Computed values

We ran r²SCAN on TlAuS2 in P21/c and found that its formation energy is -0.2 eV per atom.
When CsRb$_3$AuI$_3$ in Pm$\bar{3}$m is calculated with r²SCAN+rVV10, the formation energy is -1.3 eV per atom.